DFT results

Calculations on interstitial As in rutile SnO2 (space group P42/mnm) (in the lowest form on its migration path) with DFT-HSE06 (remark: depends on the cell's size; a rival form or path lies close; not checked against measurements) yield a lowest principal value of the elastic dipole (positive if it expands the crystal) (charge +3, Fermi level at the valence band top) of 15.6 eV, a middle principal value of the elastic dipole (positive if it expands the crystal) (charge +3, Fermi level at the valence band top) of 18.5 eV and a highest principal value of the elastic dipole (positive if it expands the crystal) (charge +3, Fermi level at the valence band top) of 28.3 eV.

With r²SCAN+rVV10, we obtain for one Kr atom on free-standing monolayer h-BN with a ten-atom hole (two fused rings) whose 8 rim atoms each carry one H (the relaxed defect's two sides differ, and one is called the upper, in its physisorption well on the upper side) a height above the sheet's mid-plane of 2.36 Å, a lateral distance from the defect's centre of 0.62 Å, a Bader charge of Kr of 0.00 e, a shortest distance from the guest Kr to the sheet's H of 3.22 Å, a shortest distance from the guest Kr to the sheet's N of 3.71 Å and a largest displacement of an atom of the sheet of 0.29 Å.